Simulation summary

formula & space group & case & theory & result \\
\hline
MgSnO2 & Imma, no. 74 & under 8 GPa & HSE06@PBE & calculated smallest direct gap 1.344 eV \\
Gd3Ni2Ga5Ge4 & Immm, no. 71 & - & PBE+U & formation energy -0.5 eV/atom \\
hcp Rh & - & under 4.5 GPa & r²SCAN & lowest optical phonon at the zone centre (negative if imaginary) 156.8 cm⁻¹ \\
K4Co8Sn & C2/m, no. 12 & - & GGA-PBE & formation energy 0.6 eV/atom \\